WSe2, neutral Se vacancy in a sheet, supercell size: 36 atoms | PW91 (remark: doubtful) | electron affinity: 3.95 eV